First-principles data

With r2SCAN+rVV10, we obtain for Ag3PTe4 in Pmn21 a volume of 30 Å³ per atom.

With r2SCAN meta-GGA, we obtain for LiScSe2 in R-3m a volume of 21 Å³ per atom.

Calculations on Zr5Mo in C2/m with r2SCAN meta-GGA yield a volume of 22 Å³ per atom.

Calculations on Sc3Rh2In in P4/mmm with r2SCAN meta-GGA yield a volume of 19 Å³ per atom.